Calculated properties

Calculations on tetragonal BaAg2InSn (space group I-4m2, #119) with DFT (PBEsol) yield an electrical resistivity at 300 K of 22 μΩ-cm.
With DFT (PBEsol), we obtain for tetragonal ZrRuPdSi2 (space group I-4m2, #119) an electrical resistivity at 300 K of 21 μΩ-cm.